Computed values

transition state of the gas-phase ligand exchange Ir(acac)(cod) + TiCl4 → Ir(cod)Cl + Ti(acac)Cl3, singlet path, step 2 of 2; acac: acetylacetonate, cod: 1,5-cyclooctadiene / ωB97X-D3(BJ) / magnitude of the imaginary frequency 34 cm-1 / Ir-Ti distance (additional bond between the two reactants) 3.41 Å / Ir-Ti Mayer bond order (additional bond between the two reactants) 0.14 / total Hirshfeld charge on the first reactant's atoms 0.22 e